cubic Ag$_2$In [Fd$\bar{3}$m, cubic] by hybrid DFT (HSE06) => enthalpy of formation 0.02 eV atom⁻¹
half-Heusler NbIrGe by DFT (PBEsol) (remark: without LO-TO splitting) => top zone-centre optical mode 223 cm-1
monoclinic Sr$_2$AgAuPSb [Cm, monoclinic] by hybrid DFT (HSE06) => enthalpy of formation -0.87 eV atom⁻¹
hexagonal YWB$_4$ [P6/mmm, hexagonal] by PET-OMat-S (machine-learned potential) => enthalpy of formation -0.45 eV atom⁻¹
rhombohedral YInS$_2$ [R3m, rhombohedral] by hybrid DFT (HSE06) => cell volume per atom 25.9 Å3/atom
tetragonal CuGaCl$_4$ [I$\bar{4}$, tetragonal] by DFT-LDA (remark: doubtful: it relaxed to a cell whose proportions differ from the given one's by over 8%) => calculated direct band gap 1.968 eV
tetragonal LaAu$_2$ZnGe [I$\bar{4}$m2, tetragonal] by DFT (PBEsol) => enthalpy of formation -0.59 eV atom⁻¹
tetragonal K$_4$H$_3$F [I4/mmm, tetragonal] by SevenNet-0 (machine-learned potential) => cell volume per atom 21.5 Å3/atom
monoclinic In$_3$Al$_3$P$_5$Bi [Cm, monoclinic] by PET-OMat-S (machine-learned potential) (remark: without LO-TO splitting) => top zone-centre optical mode 419 cm-1
Ba2SiS2Se2 [P21/m] by DFT (PBEsol) => average electronic part of the relative permittivity 5.468, static refractive index n(0) averaged over directions 2.338
hexagonal MgZr$_2$C [P6$_3$/mmc, hexagonal] by MACE-MPA-0 (machine-learned potential) => frequency of the lowest Γ-point optical mode (negative values denote imaginary frequencies) 31.82 cm-1
hexagonal Zn$_3$SiAl [P6$_3$mc, hexagonal] by HSEsol => calculated band-gap energy 0.00 eV
Mo2RuCu [P4mm] by DFT (PBEsol) => frequency of the lowest Γ-point optical mode (negative values denote imaginary frequencies) 91.18 cm-1
cubic Cs$_2$KIrO$_6$ [Fm$\bar{3}$m, cubic] by hybrid DFT (HSE06) => enthalpy of formation -0.79 eV atom⁻¹
tetragonal CaSnS$_2$ [P4/mmm, tetragonal] by PET-OMAD-S (machine-learned potential) => enthalpy of formation -1.34 eV atom⁻¹
monoclinic Rb$_2$PdF$_2$IBr [Pm, monoclinic] by RS-DDH => calculated band-gap energy 3.09 eV
Ca4AsP11 [P1], +2% biaxial strain in the (100) plane, other dimensions held by DFT-LDA => calculated direct band gap 1.181 eV
rhombohedral PbSi$_6$C$_7$ [R3m, rhombohedral] by GFN1-xTB (tight binding) => orientationally averaged effective hole mass (harmonic average) 1.581 m0
tetragonal Zn$_2$InAl$_2$ [I4/mmm, tetragonal] by DFT-LDA => density of states N(E) averaged over approximately E$_F$ ± 0.2 eV 0.252 states/eV per atom
trigonal Eu$_3$Mg$_2$Cu$_2$P$_4$ [P$\bar{3}$m1, trigonal] by HSE12s (remark: without LO-TO splitting) => top zone-centre optical mode 343 cm-1
tetragonal BaMn$_2$SbAs [I4mm, tetragonal] by hybrid DFT (HSE06) (remark: not the ground state; doubtful: it relaxed to a cell whose proportions differ from the given one's by over 8%) => enthalpy of formation -0.77 eV atom⁻¹
Ti3RhCo2 [P4/mmm] by DFT (PBEsol) => crystal density 7.600 g cm⁻³, mean distance to the closest neighbouring atom 2.564 Å, unit-cell parameter a 2.938 Å, unit-cell parameter c 9.222 Å, avg. NN distance at the Rh site (14 neighbors) 2.804 Å
VCr2SiC4 [P3m1] by TPSS => cell volume per atom 10.5 Å3/atom
hexagonal RbIBr$_2$ (rubidium dibromoiodate) [P6$_3$/mmc, hexagonal] by DFT (r2SCAN) => ε(0) 5.4